DFT results

compound & system & functional & remark & result \\
\hline
amorphous InZnO_x (In/Zn = 5/1) & In atom (bonded to 6 O; 2.65 Å from the defect) (the lower in coupling of 2 such) at interstitial H (charge -1; as a hydroxyl; nearest metals Zn at 2.4 Å, In at 2.6 Å, In at 2.6 Å, In at 2.7 Å and In at 2.9 Å) & DFT-r2SCAN & such values missed their lab check, which had only other elements; a learned potential made the glass; metals trap two of the electrons, and in HSE06 such forms are almost never as stable as charge +1; includes a lasting rearrangement of the glass & C_Q (e²qQ/h) of ¹¹⁵In -210 MHz; quadrupole asymmetry parameter η 0.89 \\
amorphous In2O3 (a-In2O3) & In atom (bonded to 6 O; 2.15 Å from the defect) at an O vacancy (charge +2; the missing O was bonded to 4 In; nearest metals In at 2.1 Å, In at 2.3 Å, In at 2.6 Å, In at 2.7 Å and In at 3.3 Å) & HSE06 on r2SCAN geometries & such values missed their lab check, which had only other elements; a learned potential made the glass & C_Q (e²qQ/h) of ¹¹⁵In -201 MHz \\
amorphous InGaO_x (In/Ga = 2/1) & In atom (neighbours O at 2.14, 2.15, 2.15, 2.32 and 2.55 Å; H at 1.74 Å; nearest metal Ga at 3.24 Å; 1.74 Å from the defect) at interstitial H (charge -1; as H on metal; nearest metals In at 1.7 Å, In at 2.7 Å, In at 2.9 Å, In at 3.3 Å and In at 3.4 Å) & LAK on r2SCAN geometries & such values missed their lab check, which had only other elements; a learned potential made the glass; usually not the lowest form at this charge; includes a lasting rearrangement of the glass & C_Q (e²qQ/h) of ¹¹⁵In -385 MHz; quadrupole asymmetry parameter η 0.53 \\